{"compound": "N adsorbed on Pt(111)", "system": "least strongly bound atom of the N adlayer (4.2 nm⁻², 2 per cell), lowest-energy site, other adatoms remaining on the surface", "method": "rev-vdW-DF2", "remark": "metastable, as a structure with two adatoms bonded lies lower", "frequency ν of the softest of the three localized N modes with the host held fixed [cm^-1]": 464, "ν_mid(N) (middle of 3 modes, fixed host) [cm^-1]": 466, "largest of the three nitrogen vibration frequencies in the rigid-lattice approximation [cm^-1]": 517}
{"compound": "adsorbed SiClN(CH3)2 on Si-terminated C54-TiSi2(111)", "method": "RPBE//rev-vdW-DF2", "remark": "the same calculation in rev-vdW-DF2 missed its lab check", "ΔE_form against gas-phase CH4, NH3, SiH4, HCl and H2 [eV]": 1.35}